{"compound": "Si: silicon with 1 B, 1 P and 1 H added, and 1 Si removed, in charge state +1, structure 3f1442", "method": "Our DFT code (PBEsol)", "E − E_initial [eV]": -0.64}
{"compound": "scheelite SrWO₄", "method": "r²SCAN", "crystal density [g cm⁻³]": 6.33, "ΔE vs. competing phases [meV per atom]": -118, "cohesive energy per atom [eV/atom]": 6.39, "lab value": "density = 6.35 g/cm³ (scheelite, calculated from X-ray cell)"}
{"compound": "CsNdHf₂O₆", "space_group": "P4/mmm, #123", "method": "r²SCAN", "remark": "4f levels left out", "calculated band gap Eg [eV]": 2.90}
{"compound": "Tl₂ZnTe₂", "space_group": "P4̄m2, #115", "method": "HSE06+D3", "crystal density [g cm⁻³]": 8.07, "ΔE vs. competing phases [meV per atom]": 77}
{"compound": "Tl in Ir at 800 °C and +1.5 GPa", "method": "PBEsol barriers and modes in the five-frequency model", "remark": "positive pressure is hydrostatic tension", "solute diffusion coefficient as log₁₀ D (D in cm²/s)": -21.48}
{"compound": "CsNiAs(101)", "space_group": "Pnma, #62", "method": "r²SCAN", "WF [eV]": 1.76}
{"compound": "Ni₇Cd₂B₇", "space_group": "Cmcm, #63", "method": "r²SCAN", "V/N [A^3/atom]": 9.6}
{"compound": "3C-SiC", "space_group": "F4̄3m, #216", "method": "r2SCAN+rVV10", "net spin moment [μB per atom]": 0.00}
{"compound": "Ge with 30% Si, doped with 10^20.35 cm⁻³ Ga, grown at 700 °C", "method": "VASP (PBEsol with hybrid band edges)", "remark": "in holes, at the solubility limit", "log₁₀ of the upper limit on doping in cm⁻³": 20.19}
{"compound": "Mg₃HgTe₄", "space_group": "P4̄3m, #215", "method": "HSE06", "calculated direct band gap [eV]": 1.78}
{"compound": "BaRh2Si2", "space_group": "I4/mmm", "system": "(001) surface", "method": "r²SCAN", "γ_surf [J/m^2]": 0.86}
{"compound": "rock-salt CaSe", "space_group": "Fm-3m", "method": "the study of doping limits (r2SCAN, against HSE06's band edges)", "p-type doping limit relative to the valence band maximum [eV]": -0.58, "n-type doping limit below the CBM [eV]": -1.22}
{"compound": "Bi₂ScO₄Cl", "space_group": "P4/mmm, #123", "method": "r²SCAN", "V/N [A^3/atom]": 15.8}
{"compound": "Rb₂CdF₄", "space_group": "I4/mmm, #139", "method": "r²SCAN", "electron DOS mass [m₀]": 0.52, "electron effective mass in the lightest direction [m₀]": 0.51, "electron effective mass in the heaviest direction [m₀]": 0.57, "energy separation to the next conduction band at the CBM [eV]": 3.31, "density of states effective mass of holes mdh [m₀]": 3.65, "smallest principal effective mass of holes [m₀]": 1.09}
{"compound": "SrAlSi(101̄1)", "space_group": "P6̄m2, #187", "method": "RPBE", "activation barrier Ea for dissociating gaseous NH₃ on the surface, calculated with the RPBE functional [eV]": 0.46, "dissociation barrier of adsorbed NH₃ (RPBE) [eV]": 1.02, "DFT-RPBE transition state energy for dissociative chemisorption of NH₃ [eV]": 0.46, "non-dissociative NH₃ adsorption energy with the RPBE functional [eV]": -0.56, "RPBE dissociative adsorption energy of NH₃ (adjacent fragments) [eV]": -0.39}
{"compound": "orthorhombic CsCaI3", "space_group": "Pnma", "method": "r2SCAN+rVV10", "crystal density [g cm⁻³]": 4.13, "ΔE vs. competing phases [meV per atom]": 15, "cohesive energy per atom [eV/atom]": 3.31, "lab value": "density = 4.1 g/cm³ (single crystal)"}
{"compound": "CaLaRu2Ga2", "space_group": "P4mm", "system": "(001) surface", "method": "RPBE", "RPBE adsorption energy of N [eV]": 0.01}
{"compound": "Cs₂Cu₅Au₁₂", "space_group": "R3̄m, #166", "method": "PBE", "net spin moment [μB per atom]": 0.00}
{"compound": "PuHfNi₂", "space_group": "Amm2, #38", "method": "r²SCAN", "largest site-resolved magnetic moment [Bohr magnetons]": 4.47, "μ0M [T]": 0.00, "magnitude of the spin polarisation of the Fermi-level density of states [%]": 0.0, "energy change from FM to the most stable non-FM ordering [meV per magnetic atom]": -7}
{"compound": "Na₂PbF₆(110)", "space_group": "Immm, #71", "method": "r2SCAN+rVV10", "semi-local DFT ionization potential (IP) [eV]": 9.47, "χ (semilocal DFT) [eV]": 6.54}
{"compound": "Cs₂Zn(CO₃)₂", "space_group": "I4̄2d, #122", "method": "r2SCAN+U, scaled to measurement", "r2SCAN+U-derived photon energy of Mn(II) emission [eV]": 2.25}
{"compound": "TlSbO2", "space_group": "C2/c", "system": "(010) surface", "method": "HSE06, with the vacuum from r2SCAN+rVV10", "ionization energy (HSE06) [eV]": 4.83, "HSE06 electron affinity of the most stable surface [eV]": 3.04}
{"compound": "dolomite CaMg(CO₃)₂", "method": "r2SCAN+rVV10", "E_f [eV/atom]": -2.37, "lab value": "formation enthalpy = -2326.3 kJ/mol (dolomite, 298 K)"}
{"compound": "Cs₂SnO₂(001)", "space_group": "Pnma, #62", "method": "r2SCAN+rVV10", "ionization energy [eV]": 2.16}